DFT results

crystal	space group	case	method	remark	result
LaH3	Fm-3m	-	PBE+D3(BJ)	doubtful	electronic density of states near the Fermi level (within about 0.2 eV) 0.024 states/eV per atom
B2 iron rhodium	Pm-3m	(110) slab, 10.5 Å film	LDA	-	electronic density of states near the Fermi level (within about 0.2 eV) 1.156 states/eV per atom; spin polarization near EF -47.58 %; largest on-site spin moment 3.098 Bohr magnetons
ordered W0.5Mo0.5N	Imm2	(100) slab, 5.7 Å film	rev-vdW-DF2	doubtful	electronic density of states near the Fermi level (within about 0.2 eV) 0.385 states/eV per atom
1T-chromium ditelluride	P-3m1	freestanding sheet, 2 layers	vdW-DF	-	electronic density of states near the Fermi level (within about 0.2 eV) 0.572 states/eV per atom; spin polarization near EF 44.50 %; largest on-site spin moment 2.738 Bohr magnetons
VNiSi	F-43m	-	r²SCAN	-	electronic density of states near the Fermi level (within about 0.2 eV) 1.123 states/eV per atom; Fermi-surface average of vF 1.478 10⁵ m/s; spin polarization near EF 96.82 %; largest on-site spin moment 0.977 Bohr magnetons
CeFe2Si2	I4/mmm	(101) slab, 10.9 Å film	LDA	doubtful	electronic density of states near the Fermi level (within about 0.2 eV) 1.441 states/eV per atom
TiSi	Cmmm	-	vdW-DF-cx	-	electronic density of states near the Fermi level (within about 0.2 eV) 0.561 states/eV per atom; Fermi-surface average of vF 4.189 10⁵ m/s
Sr2CuO2I2	I4/mmm	freestanding sheet, 1 layer	LDA	doubtful	electronic density of states near the Fermi level (within about 0.2 eV) 0.147 states/eV per atom
TaWMo	-	film with its surfaces parallel to the (100) planes, about 8 Å thick (on the ordered crystal's own axes)	LDA	-	electronic density of states near the Fermi level (within about 0.2 eV) 0.971 states/eV per atom
NiAl	Pmmn	(001) surface, 15.3 Å film	PW91	-	electronic density of states near the Fermi level (within about 0.2 eV) 0.580 states/eV per atom
WAl12	Im-3	(001) slab, 11.3 Å film	LDA	-	electronic density of states near the Fermi level (within about 0.2 eV) 0.402 states/eV per atom
LiSc	P4/nmm	(100) slab, 4.8 Å film	BLYP	-	electronic density of states near the Fermi level (within about 0.2 eV) 1.144 states/eV per atom
RuCuAl4	R-3m	(11-20) slab, 6.1 Å film	GGA-PBE	-	electronic density of states near the Fermi level (within about 0.2 eV) 0.628 states/eV per atom
ordered Sn0.5Si0.5O2	-	film with its surfaces parallel to the (010) planes, about 10 Å thick ({110} on the underlying tetragonal axes), with S for the outermost O	r²SCAN+D3(BJ)-ATM	-	electronic density of states near the Fermi level (within about 0.2 eV) 0.079 states/eV per atom
Li3Ga2	R-3m	(10-11) surface, 10.9 Å film	LDA	-	electronic density of states near the Fermi level (within about 0.2 eV) 0.272 states/eV per atom
WMo	Cmme	-	GGA-PBEsol	-	electronic density of states near the Fermi level (within about 0.2 eV) 0.547 states/eV per atom; Fermi-surface average of vF 7.403 10⁵ m/s
ZrSnS2Se2	P2/m	freestanding sheet, 3 layers	LDA	doubtful	electronic density of states near the Fermi level (within about 0.2 eV) 0.207 states/eV per atom
CrB-type zirconium monosilicide	-	(010) slab, 14.8 Å film	LDA	-	electronic density of states near the Fermi level (within about 0.2 eV) 0.707 states/eV per atom
VTaTe4	P2/m	freestanding sheet, 1 layer	LDA	-	electronic density of states near the Fermi level (within about 0.2 eV) 0.680 states/eV per atom; spin polarization near EF -5.48 %; largest on-site spin moment 0.899 Bohr magnetons
AlB2-type scandium diboride	-	(10-11) slab, 10.7 Å film	GGA-PBEsol	-	electronic density of states near the Fermi level (within about 0.2 eV) 0.350 states/eV per atom
NiFe	Pmma	(001) slab, 8.6 Å film	GGA-PBEsol	-	electronic density of states near the Fermi level (within about 0.2 eV) 0.779 states/eV per atom; spin polarization near EF -53.71 %; largest on-site spin moment 2.783 Bohr magnetons
ZrGeSb	P4/nmm	(100) slab, 3.8 Å film	GGA-PBEsol	doubtful	electronic density of states near the Fermi level (within about 0.2 eV) 0.747 states/eV per atom
Zr2AlC MAX phase	-	-	GGA-PBE	-	electronic density of states near the Fermi level (within about 0.2 eV) 0.332 states/eV per atom
Re	P63/mmc	(10-11) surface, 8.7 Å film	GGA-PBEsol	-	electronic density of states near the Fermi level (within about 0.2 eV) 0.772 states/eV per atom